Simulation summary

compound, symmetry, system, functional, result, experiment
PtPdGe2, "Pmn2_1, No. 31", -, PBE, calculated density 11.09 g/cm^3; ⟨dNN⟩ 2.512 angstrom; unit-cell parameter a 3.696 angstrom; unit-cell parameter b 5.801 angstrom; length of lattice vector c 6.238 angstrom; mean interatomic distance between palladium and its 10 nearest neighbouring atoms 2.769 angstrom, -
Cr, "Im-3m, No. 229", -, PBEsol, calculated density 7.757 g/cm^3; ⟨dNN⟩ 2.436 angstrom; unit-cell parameter a 2.813 angstrom; mean interatomic distance between chromium and its 8 nearest neighbouring atoms 2.436 angstrom, "density = 7.1 g/cm³ (bcc, 293 K), a = 2.87 Å (bcc, 298 K)"
CuTaO3, "R-3c, No. 167", -, PBEsol, calculated density 8.897 g/cm^3; ⟨dNN⟩ 1.975 angstrom; unit-cell parameter a 5.160 angstrom; length of lattice vector c 14.21 angstrom; mean interatomic distance between copper and its 3 nearest neighbouring atoms 1.969 angstrom, -
rutile WO2, P42/mnm, -, PBE, calculated density 10.56 g/cm^3; ⟨dNN⟩ 1.984 angstrom; unit-cell parameter a 5.008 angstrom; length of lattice vector c 2.707 angstrom; mean interatomic distance between tungsten and its 6 nearest neighbouring atoms 2.036 angstrom, "WO2 (MoO2 type, monoclinic, P21/c): density = 10.82 g/cm³ (X-ray)"
CdZnSe2, P63mc, -, PBE, calculated density 5.231 g/cm^3; ⟨dNN⟩ 2.538 angstrom; unit-cell parameter a 4.208 angstrom; length of lattice vector c 13.90 angstrom; mean interatomic distance between cadmium and its 4 nearest neighbouring atoms 2.650 angstrom, -
Ag2InSn, "P2/c, No. 13", "(2,2) superlattice", PBEsol, calculated density 9.043 g/cm^3; ⟨dNN⟩ 2.906 angstrom; unit-cell parameter a 4.855 angstrom; unit-cell parameter b 6.590 angstrom; length of lattice vector c 5.591 angstrom; conventional-cell β 112.7 deg, -
NbSiCSn, Pmn21, -, PBEsol, calculated density 6.779 g/cm^3; ⟨dNN⟩ 2.198 angstrom; unit-cell parameter a 3.127 angstrom; unit-cell parameter b 9.115 angstrom; length of lattice vector c 4.326 angstrom; mean interatomic distance between niobium and its 8 nearest neighbouring atoms 2.963 angstrom, -
fcc Ag, -, -, PBE, calculated density 10.04 g/cm^3; ⟨dNN⟩ 2.933 angstrom; unit-cell parameter a 4.147 angstrom; mean interatomic distance between silver and its 12 nearest neighbouring atoms 2.933 angstrom, "density = 10490 kg/m³ (>99% pure), a = 4.09 Å (fcc)"
fcc Rh, -, -, PBE, calculated density 12.17 g/cm^3; ⟨dNN⟩ 2.708 angstrom; unit-cell parameter a 3.830 angstrom; mean interatomic distance between rhodium and its 12 nearest neighbouring atoms 2.708 angstrom, "density = 12.41 g/cm³ (ccp, 293 K), a = 3.796 Å (fcc, 293 K)"
TaNbC2, Pmm2, -, r2SCAN, calculated density 10.68 g/cm^3; ⟨dNN⟩ 2.265 angstrom; unit-cell parameter a 2.864 angstrom; unit-cell parameter b 3.054 angstrom; length of lattice vector c 5.293 angstrom; mean interatomic distance between carbon and its 6 nearest neighbouring atoms 2.272 angstrom, -
GaNiZn2Sb2, "P-4m2, No. 115", "(2,2) superlattice", PBEsol, calculated density 7.118 g/cm^3; ⟨dNN⟩ 2.630 angstrom; unit-cell parameter a 4.144 angstrom; length of lattice vector c 13.66 angstrom; mean interatomic distance between nickel and its 8 nearest neighbouring atoms 2.537 angstrom; mean interatomic distance between gallium and its 8 nearest neighbouring atoms 2.846 angstrom, -
Sn2Ge2Se2TeS, "Pm, No. 6", "(1,1) superlattice", r2SCAN+rVV10, calculated density 5.595 g/cm^3; ⟨dNN⟩ 2.632 angstrom; unit-cell parameter a 4.590 angstrom; unit-cell parameter b 3.992 angstrom; length of lattice vector c 11.34 angstrom; conventional-cell β 90.32 deg, -
Ge2S3Se, "P3m1, No. 156", -, PBE+D3(BJ), calculated density 4.425 g/cm^3; ⟨dNN⟩ 2.446 angstrom; unit-cell parameter a 3.456 angstrom; length of lattice vector c 11.62 angstrom; mean interatomic distance between germanium and its 6 nearest neighbouring atoms 2.455 angstrom, -
TiWC, "P3m1, No. 156", -, PBEsol, calculated density 10.96 g/cm^3; ⟨dNN⟩ 2.105 angstrom; unit-cell parameter a 2.983 angstrom; length of lattice vector c 4.793 angstrom; mean interatomic distance between tungsten and its 3 nearest neighbouring atoms 2.117 angstrom, -
HfSTe, "P3m1, No. 156", -, PBE+D3(BJ), calculated density 7.449 g/cm^3; ⟨dNN⟩ 2.647 angstrom; unit-cell parameter a 3.734 angstrom; length of lattice vector c 6.242 angstrom; mean interatomic distance between tellurium and its 3 nearest neighbouring atoms 2.881 angstrom, -
Y3Ge2F, "P-4m2, No. 115", -, PBEsol, calculated density 5.176 g/cm^3; ⟨dNN⟩ 2.600 angstrom; unit-cell parameter a 3.944 angstrom; length of lattice vector c 8.886 angstrom; mean interatomic distance between germanium and its 8 nearest neighbouring atoms 2.988 angstrom, -